Q: What does r²SCAN give for Hf2S3 [C2/m]?
A: The Θ_D (elastic) is 328.2 K.

Q: What does HISS give for TiSiGe [Amm2] (+1.5% biaxial strain in the (010) plane)?
A: The volume is 15.0 Å^3/atom.

Q: What does LDA give for InAu2Ni2Pd [P3m1] (remark: doubtful: the cells may differ in a second way, such as a distortion that only some of them made, so their differences needn't come from the stated change)?
A: The density of states within about 0.2 eV of the Fermi energy is 0.644 states/eV per atom.

Q: What does GGA-PBEsol give for Co2AlNb [Amm2] (on the lattice of NbIrCo2)?
A: The density of states within about 0.2 eV of the Fermi energy is 0.774 states/eV per atom.

Task: estimate the HSE result for Th2NAsO [P1].
Answer: theoretical density 9.572 g cm⁻³, mean nearest-neighbour distance 2.497 angstrom, a-axis length 8.065 angstrom, b-axis lattice constant 8.068 angstrom and unit-cell parameter c 8.079 angstrom

Q: What does BEEF-vdW give for IrScBaO6 [P312]?
A: The density of states within about 0.2 eV of the Fermi energy is 0.572 states/eV per atom, the spin polarisation of the electronic states near the Fermi level is 95.10 % and the largest single-site spin moment (m_max) is 1.027 Bohr magnetons.

Task: estimate the SCAN+rVV10 result for CSe2 (carbon diselenide) [P4_2/mnm] (remark: doubtful: it relaxed to a cell whose proportions differ from the given one's by over 8%).
Answer: volume 30.5 Å^3/atom

Task: estimate the HSE result for AlB2N2Sb [Imm2] (remark: doubtful: it relaxed to a cell whose proportions differ from the given one's by over 8%).
Answer: volume 17.6 Å^3/atom

Q: What does LDA give for Mo2Ti3C2N3 [R3m] (at 16 GPa) (remark: doubtful: the average over energy may be far from the value at the Fermi level itself, and can even change the other way)?
A: The density of states within about 0.2 eV of the Fermi energy is 0.417 states/eV per atom.

Task: estimate the HSE result for Na2InAlS4 [I-4].
Answer: volume 24.7 Å^3/atom

Q: What does PBEsol+SOC give for AlGa2As3 [C222]?
A: The theoretical E_g^dir is 0.774 eV.

Q: What does r²SCAN give for orthorhombic CoMnSi?
A: The magnetic moment per atom is 1.30 Bohr magnetons per atom.

Q: What does LDA give for VBr3 (vanadium(III) bromide) [C2/m] (spins alternating (001) planes)?
A: The theoretical energy band gap is 0.00 eV.

Q: What does PBEsol+DMFT give for Ti8V3CrIr4 [Pm-3m]?
A: The theoretical energy band gap is 0.00 eV.

Q: What does GGA-PBEsol give for BaBi2O4 [Fd-3m] (on the lattice of BaLu2O4)?
A: The direction-averaged hole mass m_h (harmonic mean) is 1.597 m_e.

Task: estimate the GGA-PBEsol result for KMgPO4 [P21/c] (remark: without LO-TO splitting).
Answer: ω_max(Γ) 1123 cm⁻¹

Task: estimate the LDA result for Ni2MnTa [P4/mmm] (remark: doubtful: it includes the strain energy of another functional's geometry).
Answer: E_f -0.23 eV per atom

Task: estimate the optB88-vdW result for Nb3Se4 [P6_3/m] (remark: doubtful: it includes the strain energy of another functional's geometry).
Answer: E_f -0.86 eV per atom

Q: What does HSE06+D3(BJ) give for ZrSeTe [C2/m] (+0.8% uniaxial strain along [010]) (remark: doubtful)?
A: The theoretical E_g^dir is 0.611 eV.

Task: estimate the SG4 result for AuSn4P2 [C2/m].
Answer: theoretical energy band gap 0.00 eV

Task: estimate the r²SCAN result for AuAg2Bi4 [C2/m].
Answer: incompressibility 60 GPa

Q: What does GGA-PBEsol give for AgSnLaN [Cmcm]?
A: The density of states within about 0.2 eV of the Fermi energy is 0.486 states/eV per atom.

Experiment gives CsPbCl3 (Pm-3m) a bulk modulus of 20.5 GPa (cubic perovskite, 323 K, adiabatic, from single-crystal constants, pulse ultrasonic elastic constants).
Q: What does LDA give for cubic cesium lead chloride [Pm-3m]?
A: The incompressibility is 31 GPa.

Q: What does GGA-PBEsol give for Au3Li4 [Immm]?
A: The density of states within about 0.2 eV of the Fermi energy is 0.266 states/eV per atom.